Calculated properties

formula & symmetry & theory & thin-film extinction coefficient (k) at λ = 248 nm & refractive index n of the film at 248 nm \\
\hline
BiAuO$_{2}$ & C2/c & r2SCAN with the gap of HSE06, with independent particles & 1.16 & 2.84 \\
Na$_{2}$MgCd$_{3}$Al$_{2}$Te$_{8}$ & P1 & r2SCAN with the gap of HSE06, with independent particles & 1.50 & 2.70 \\
Nb3MoO8 & Cm & r2SCAN+U with the gap of HSE06, with independent particles & 0.18 & 2.30 \\
Ta$_{4}$WPd$_{3}$Se & P4/nmm & r2SCAN, with independent particles & 2.74 & 2.53 \\
Ba$_{5}$Nb$_{5}$O$_{14}$ & P2/m & r2SCAN, with independent particles & 0.66 & 2.62 \\
Au$_{3}$Si$_{4}$P$_{4}$H & Cmc2$_{1}$ & r2SCAN with the gap of HSE06, with independent particles & 2.73 & 3.29 \\
Ba$_{3}$Hf$_{2}$TiS$_{9}$ & P6$_{3}$/mmc & r2SCAN with the gap of HSE06, with independent particles & 1.06 & 2.00 \\
Pb6ZrO8 & I4/mmm & r2SCAN with the gap of HSE06, with independent particles & 1.63 & 2.93 \\